DFT results

monoclinic AcCrO4Cl [C2/m]; DFT (r2SCAN); electron mass (normal to the ab plane) 3.7 m_e; electron mass (along a) 6.2 m_e; electron mass (along b) 10 m_e
TlAg3VSe4 [P-43m]; hybrid DFT (HSE06); calculated band gap 1.24 eV
rhombohedral TiRuF6 [R-3]; r2SCAN+U; energy above hull 69 meV/atom; density 4.19 g/cm³
GaTiF5 [C2/c]; r2SCAN+U; hole mass (at 3° from the normal to the ab plane) 0.96 m_e; hole mass (along b) 1.8 m_e; hole mass (at 3° from a) 3.0 m_e